First-principles data

Crystal, Space group, System, Theory, Remark, Result
CuN3, "I4_1/amd, tetragonal", -, "r2SCAN with independent particles and HSE06's gap, where absorption reaches 1 per μm", -, threshold energy hν for an absorption coefficient of 1 per micron 2.41 eV
AgMoO2(AsO4), "Pbca, orthorhombic", -, "r2SCAN with independent particles and HSE06's gap, where absorption reaches 1 per μm", -, threshold energy hν for an absorption coefficient of 1 per micron 3.02 eV
Ge6SiAs4, "Cm, monoclinic", -, "r2SCAN+rVV10 with independent particles and HSE06's gap, where absorption reaches 1 per μm", "by direct transitions alone, 0.59 eV above the indirect gap", threshold energy hν for an absorption coefficient of 1 per micron 1.35 eV
CaY2GeCl4, "P-3m1, trigonal", "gap: G0W0, wavelength: 1064, thickness: 500", "r2SCAN with independent particles and G0W0's gap, where absorption reaches 1 per μm", "by direct transitions alone, 0.46 eV above the indirect gap", threshold energy hν for an absorption coefficient of 1 per micron 1.39 eV
K2SnS3, "Cmc2_1, orthorhombic", "gap: HSE06, wavelength: 589, thickness: 500", "r2SCAN+rVV10 with independent particles and HSE06's gap, where absorption reaches 1 per μm", -, threshold energy hν for an absorption coefficient of 1 per micron 2.63 eV
Cs2SiAs2, "Ibam, orthorhombic", -, "r2SCAN+rVV10 with independent particles and HSE06's gap, where absorption reaches 1 per μm", "by direct transitions alone, 0.49 eV above the indirect gap", threshold energy hν for an absorption coefficient of 1 per micron 2.27 eV
rhombohedral GeSe, "R3m, rhombohedral", -, "r2SCAN+rVV10 with independent particles and G0W0's gap, where absorption reaches 1 per μm", "by direct transitions alone, 0.12 eV above the indirect gap", threshold energy hν for an absorption coefficient of 1 per micron 0.76 eV
SbPO4, "P2_1/m, monoclinic", -, "r2SCAN+rVV10 with independent particles and HSE06's gap, where absorption reaches 1 per μm", "by direct transitions alone, 0.36 eV above the indirect gap", threshold energy hν for an absorption coefficient of 1 per micron 5.83 eV
Na3AlP2, Ibam, -, "r2SCAN with independent particles and HSE06's gap, where absorption reaches 1 per μm", "by direct transitions alone, 0.26 eV above the indirect gap", threshold energy hν for an absorption coefficient of 1 per micron 2.45 eV
Ga2TeSe2, Cc, -, "r2SCAN+rVV10 with independent particles and r2SCAN+rVV10's gap, where absorption reaches 1 per μm", -, threshold energy hν for an absorption coefficient of 1 per micron 1.18 eV
K6BaS4, "P4_2/nmc, tetragonal", "gap: HSE06, wavelength: 589, thickness: 500", "r2SCAN with independent particles and HSE06's gap, where absorption reaches 1 per μm", 0.32 eV above the gap, threshold energy hν for an absorption coefficient of 1 per micron 3.58 eV
KSb(BO3)2, "R-3, rhombohedral", "gap: HSE06, wavelength: 589, thickness: 500", "r2SCAN with independent particles and HSE06's gap, where absorption reaches 1 per μm", "by direct transitions alone, 0.56 eV above the indirect gap", threshold energy hν for an absorption coefficient of 1 per micron 6.05 eV
Li2Sr2As2Te, "R-3m, rhombohedral", "gap: HSE06, wavelength: 589, thickness: 500", "PBE with independent particles and HSE06's gap, where absorption reaches 1 per μm", -, threshold energy hν for an absorption coefficient of 1 per micron 0.89 eV
GeAs2Te4, R-3m, -, "r2SCAN with independent particles and optB86b-vdW's gap, where absorption reaches 1 per μm", "by direct transitions alone, 0.18 eV above the indirect gap", threshold energy hν for an absorption coefficient of 1 per micron 0.38 eV
Cd2OBr2, "P3m1, trigonal", -, "r2SCAN+rVV10 with independent particles and r2SCAN+rVV10's gap, where absorption reaches 1 per μm", -, threshold energy hν for an absorption coefficient of 1 per micron 2.01 eV
Ca2HgAs2, "Cmc2_1, orthorhombic", -, "an independent-particle absorption spectrum (r2SCAN+rVV10, shifted to HSE06's gap)", -, threshold energy hν for an absorption coefficient of 1 per micron 1.16 eV; independent-particle electronic dielectric constant 11.01; spread in the absorption edge across light polarizations 0.21 eV; computed blueshift of the optical absorption onset from the electronic band gap 0.23 eV
KTiPSe5, "C2/m, monoclinic", -, "r2SCAN+rVV10 with independent particles and HSE06's gap, where absorption reaches 1 per μm", "by direct transitions alone, 0.14 eV above the indirect gap", threshold energy hν for an absorption coefficient of 1 per micron 1.78 eV
Ba3BeO3Te, "P6_3/mmc, hexagonal", -, "r2SCAN with independent particles and HSE06's gap, where absorption reaches 1 per μm", -, threshold energy hν for an absorption coefficient of 1 per micron 4.12 eV
double perovskite Sr2AlNbO6, -, -, "r2SCAN with independent particles and HSE06's gap, where absorption reaches 1 per μm", -, threshold energy hν for an absorption coefficient of 1 per micron 4.75 eV
WMoS4, Pmm2, -, "r2SCAN+D4 with independent particles and r2SCAN+D4's gap, where absorption reaches 1 per μm", "by direct transitions alone, 0.48 eV above the indirect gap", threshold energy hν for an absorption coefficient of 1 per micron 1.84 eV
Ca2RhH5, "I4mm, tetragonal", -, "r2SCAN with independent particles and r2SCAN's gap, where absorption reaches 1 per μm", -, threshold energy hν for an absorption coefficient of 1 per micron 0.89 eV
B4P4N4Se3, "P3, trigonal", -, "r2SCAN with independent particles and HSE06's gap, where absorption reaches 1 per μm", -, threshold energy hν for an absorption coefficient of 1 per micron 3.20 eV
Na3TlF6, "R3, rhombohedral", "gap: HSE06, wavelength: 589, thickness: 500", "r2SCAN with independent particles and HSE06's gap, where absorption reaches 1 per μm", "by direct transitions alone, 0.40 eV above the indirect gap", threshold energy hν for an absorption coefficient of 1 per micron 5.88 eV
K2AuBi, Cmcm, "gap: HSE06, wavelength: 589, thickness: 500", "r2SCAN+rVV10 with independent particles and HSE06's gap, where absorption reaches 1 per μm", "by direct transitions alone, 0.35 eV above the indirect gap", threshold energy hν for an absorption coefficient of 1 per micron 1.80 eV